- tetragonal Cr5Nb2W2O18 (P42nm, No. 102): r2SCAN+U magnetic moment per atom 0.00 μB per atom
- orthorhombic Ca6Pd5RhF24 (Fmmm, No. 69): HSE06 calculated bandgap 2.94 eV